DFT results

Within DFT-r2SCAN, Ta3N4 in I-43d, cubic is found to have a volume per atom of 14 Å³ per atom.